- α-NiS in P63/mmc: HSE06 calculated least direct gap 2.56 eV
- CuSbTe2 in Pnma, temperature: 300, bands: hse06, carriers: holes, doping: 19: strained cells' levels (r²SCAN, without spin-orbit coupling) holes' deformation potential 1.3 eV
- rhombohedral Cu₃Se₄ (copper selenide) in R3̄m, No. 166, (112̄0) slab: r²SCAN+rVV10 surface energy 0.5 J/m2
- monoclinic CuPt₂TiO₇ (copper platinum titanium oxide) in P2/m, No. 10: r²SCAN+U formation energy -1.4 eV/atom
- tetragonal ScNbO₄ (scandium niobate) in I4₁, No. 80: HSE06 net magnetic moment 0.0 μB/atom
- orthorhombic LaBiTe₅ (lanthanum bismuth telluride) in Cmcm, No. 63: r²SCAN+D4 formation energy -0.7 eV/atom
- tetragonal BaFe₂Sb₂ (barium iron antimonide) in I4/mmm, No. 139, (103) slab: r2SCAN surface energy 0.5 J/m2
- orthorhombic CsRbMgHg₂Te₄ in Ima2, No. 46, (100) slab: r²SCAN+rVV10 surface energy 0.3 J/m2